Calculated properties

- Co11Cu3 [P-6m2], Au substituting for Cu (site 1 of 2), 16.7% Au: r2SCAN density of states N(E) averaged over approximately E$_F$ ± 0.4 eV 0.752 states/eV per atom, electron spin polarization in an energy window around E$_F$ -64.34 %, net μ$_{spin}$ per cell 39.04 μ_B, largest local magnetic moment (spin contribution) 1.933 μ_B
- RuW$_4$V$_5$(101) surface [P4/mmm], 8.9 Å thick film: r2SCAN density of states N(E) averaged over approximately E$_F$ ± 0.2 eV 0.903 states/eV per atom